DFT results

Compound	System	Functional	Remark	C_Q(¹⁷O) [MHz]
InGaZnO4 in the amorphous phase	O atom (bonded to 3 In and 1 Zn; 2.73 Å from the defect) at an O vacancy holding two H (charge +2; as one H on metal and a hydroxyl; the missing O was bonded to 3 In; nearest metals In at 2.0 Å, In at 2.1 Å, In at 2.3 Å, Zn at 3.1 Å and In at 3.2 Å)	HSE06 on r2SCAN geometries	such values missed their lab check; a learned potential made the glass	-2.33